Computed values

According to r²SCAN, a pair of Cl atoms, each substituting for Mo, in cubic molybdenum (Mo) (Im-3m, no. 229) (108-site supercell, 4.46 Å apart on lattice sites 4.46 Å apart, no shared host neighbours) has a change in the relaxation volume on pairing of 0.6 Å³, a largest displacement of a host atom of 0.09 Å, a Bader charge of Cl of -0.79 e, a shortest Cl-Mo distance (the lower of its 2 distinct values) of 2.46 Å, a shortest Cl-Mo distance (the higher of its 2 distinct values) of 2.47 Å and a displacement of Cl off the lattice site (the lower of its 2 distinct values) of 0.47 Å.